Simulation summary

| formula | case | functional | remark | standard deviation over samples of the formation energy at the most stable site (charge +1) [eV] | standard deviation over samples of the formation energy at the most stable site (charge -1, counting only the hydride at -1) [eV] |
|---|---|---|---|---|---|
| interstitial H in amorphous In-Ga-Sn-Zn oxide (In:Ga:Sn:Zn = 2:1:1:2) | Fermi level at the conduction band edge, relative to ½H2 | r2SCAN | a learned potential made the glass; not checked against measurements | 0.19 | 0.30 |